First-principles data

B1 NaH
functional: the RPA on a second structure type (on r²SCAN's orbitals)
RPA total energy of the zinc blende (B3) polymorph relative to this phase: 63 meV atom⁻¹
unsigned energy difference vs. the zinc blende polymorph (RPA): 63 meV atom⁻¹